[r2SCAN+rVV10] Y2S3 in Fddd: formation energy = -2.4 eV/atom; vs expt.: Y2S3 (P21/m): formation enthalpy = -1180 kJ/mol (298 K)